Within MACE-MPA-0 (machine-learned potential), ordered InP0.5Sb0.5 (space group No. 160) is found to have a Hill shear modulus of 18.27 GPa, a Young's modulus (Voigt–Reuss–Hill average) of 48.64 GPa, an elastic modulus C11 of 80.55 GPa, an elastic modulus C12 of 36.45 GPa, an elastic modulus C13 of 30.99 GPa and an elastic modulus C33 of 74.43 GPa.